amorphous InGaZnO4 bearing 6.9 OH groups per square nanometer, surface Ga atom (bonded to 4 O; 4.7 Å below the adsorbate-free surface's top heavy atom) beside intact adsorbed TaCl5, adsorption density 0.86 nm⁻² by PBEsol ΔSCF on r2SCAN+rVV10 geometries (remark: its lab check passed, but had no case like this; one small patch, and a learned potential made the glass; the surface is metastable, as it has a lower form; its calibration, in a metal, may not carry over; at best metastable, as a reacted form is lower; a bond of the surface opens) => gallium 2p3/2 ionisation energy referred to the adsorbate-free surface's vacuum level after calibration against a single measured line 1121.36 eV
fluorinated β-Ga2O3(010), with 2.9 terminal F and 8.7 bridging F per nm², surface Ga atom (bonded to 2 F and 3 O; 1.6 Å below the surface's top heavy atom; one of 4 alike) by PBEsol ΔSCF on r2SCAN+rVV10 geometries (remark: its lab check passed, but had no case like this; the surface is metastable, as it has a lower form; its calibration, in a metal, may not carry over) => vacuum-referenced Ga 2p3/2 core-level binding energy calibrated against one experimental peak 1124.39 eV
bare GaAs(110), surface Ga atom (bonded to 3 As, and to O of the adsorbate; 0.5 Å below the adsorbate-free surface's top heavy atom) beside intact adsorbed MeOH, coverage 0.74 per nm² by HSE06 ΔSCF on r2SCAN+rVV10 geometries (remark: its lab check passed, but had no case like this; its calibration, in a metal, may not carry over) => gallium 2p3/2 ionisation energy referred to the adsorbate-free surface's vacuum level after calibration against a single measured line 1122.04 eV